Calculations on an In atom (neighbours O at 2.09, 2.10, 2.20, 2.20, 2.20 and 2.49 Å; nearest metal Ga at 3.12 Å) in low-density amorphous InGaZnO₄ (5.53 g/cm³) (quenched sample no. 1, free of defects) with r²SCAN (remark: not checked against measurements; a learned potential made the glass) yield an initial-state In 1s core-level binding energy shift relative to the In average in the defect-free film of -0.14 eV.